Computed values

MgCd3Zn2Se6 in P3m1 was studied in PBEsol, where its hole effective mass (harmonic mean over directions) equals 0.283 mₑ, its VRH shear modulus G equals 17.21 GPa, its VRH Young's modulus equals 46.66 GPa, its single-crystal elastic constant C11 equals 76.11 GPa and its single-crystal elastic constant C12 equals 42.83 GPa.
Within TM, Ba2SiGeSe6 in C2 (remark: doubtful) is found to have a hole effective mass (harmonic mean over directions) of 0.603 mₑ.
Pb₃SnSeS₃ in Cm, No. 8 was studied in HISS (remark: doubtful: the cells may differ in a second way, such as a distortion that only some of them made, so their differences needn't come from the stated change), where its hole effective mass (harmonic mean over directions) equals 0.151 mₑ.
SrSiAs₂ in I4̄2d, No. 122 was studied in r²SCAN, where its hole effective mass (harmonic mean over directions) equals 0.304 mₑ.
Sr₂Sc₂O₅ in P4/mmm, No. 123 was studied in BLYP, where its hole effective mass (harmonic mean over directions) equals 1.240 mₑ, its single-crystal elastic constant C11 equals 147.2 GPa, its single-crystal elastic constant C12 equals 156.2 GPa, its single-crystal elastic constant C13 equals 57.39 GPa and its single-crystal elastic constant C33 equals 151.3 GPa.
InAl₂AsPSb in C2, No. 5 was studied in N12 (remark: doubtful), where its hole effective mass (harmonic mean over directions) equals 0.320 mₑ.
Within rVV10, BiSbAlS4Cl in Cm is found to have a hole effective mass (harmonic mean over directions) of 0.775 mₑ, a VRH shear modulus G of 21.79 GPa, a VRH Young's modulus of 54.41 GPa, a Voigt-Reuss-Hill Poisson ratio ν_VRH of 0.249 and a longitudinal wave velocity of the polycrystalline aggregate of 3.709 km/s.
Within PBEsol+D3(BJ)+U, SrCu₂SiS₄ in I4̄2m, No. 121 is found to have a hole effective mass (harmonic mean over directions) of 0.702 mₑ.
Ca₂La₂O₂S₃ in C2/m, No. 12 was studied in PBEsol (remark: doubtful: it relaxed to a cell whose proportions differ from the given one's by over 8%), where its hole effective mass (harmonic mean over directions) equals 0.952 mₑ, its VRH shear modulus G equals 32.00 GPa, its VRH Young's modulus equals 82.80 GPa, its Voigt-Reuss-Hill Poisson ratio ν_VRH equals 0.294 and its longitudinal wave velocity of the polycrystalline aggregate equals 5.266 km/s.
ordered GaTe₀.₅Se₀.₅ in R3m, No. 160 was studied in mBEEF, where its hole effective mass (harmonic mean over directions) equals 0.301 mₑ.
Cu₂SiS₂Te in Imm2, No. 44 was studied in revTPSS, where its hole effective mass (harmonic mean over directions) equals 0.332 mₑ.
Within PBEsol, YInN₂ in I4̄2d, No. 122 (remark: doubtful) is found to have a hole effective mass (harmonic mean over directions) of 2.213 mₑ.